DFT results

With r2SCAN+U, we obtain for CrMnO$_4$ [P2/c] a μ_Mn of 2.69 Bohr magnetons and a μ_Cr of 1.83 Bohr magnetons. Calculations on Cs$_2$MnFeC$_6$N$_6$ [Fm-3m] with r2SCAN yield a number of 5p electrons per cesium atom in filled states of 6.0, an occupied Cs 5p band center relative to the valence band maximum of -8.64 eV, a number of 3d electrons per manganese atom in filled states of 5.2, an occupied Mn 3d band center relative to the valence band maximum of -1.72 eV, a number of 3d electrons per iron atom in filled states of 6.8 and an occupied Fe 3d band center relative to the valence band maximum of -2.32 eV.